| Formula | System | Method | Remark | Result |
|---|---|---|---|---|
| cobalt thermal ALD on the Co(0001) surface by alternating Co(CH$_{2}$CHCH$_{2}$)(CO)$_{3}$ and NH$_{3}$ pulses | doses: 10 Pa for 2 s then 100 Pa for 10 s, with 5 s purges | a mean-field microkinetic model on optB88-vdW//rev-vdW-DF2 (worse than guessing on published processes) | this model missed its lab check; the model has no sink for the precursor's carbon, so any that stays limits growth; saturation is unsure, as dense layers rebuild the surface; self-limited growth, with solid C favoured | net growth per cycle of cobalt at a deposition temperature of 300 °C 0.18 atoms/nm²; net growth per cycle of cobalt at a deposition temperature of 400 °C 7.2 atoms/nm² |
| gallium zinc oxide (amorphous, 1 Ga per 5 Zn) | O atom (bonded to 1 Ga and 3 Zn at 1.87 to 2.12 Å), defect-free, melt-quenched sample 5 | HSE06 on r²SCAN geometries | such values missed their lab check; a learned potential made the glass | ¹⁷O QCC (C_Q) -3.17 MHz |